{"compound": "rhombohedral AuSr2O2Br", "space_group": "R-3m", "system": "lattice parameters set to Sr2AgO2Br values", "method": "r2SCAN", "remark": "without LO-TO splitting", "highest zone-center phonon [cm⁻¹]": 590}
{"compound": "FeNi2Te4", "space_group": "C2/m", "system": "+3% biaxial strain in the (001) plane", "method": "HSE06", "remark": "without LO-TO splitting", "highest zone-center phonon [cm⁻¹]": 228}
{"compound": "orthorhombic PbCu2SeTe2", "space_group": "Cmc2_1", "method": "PBEsol", "remark": "without LO-TO splitting", "highest zone-center phonon [cm⁻¹]": 215}
{"compound": "orthorhombic Ti3HfC2N2", "space_group": "Pmmm", "method": "PBEsol", "remark": "without LO-TO splitting", "highest zone-center phonon [cm⁻¹]": 717}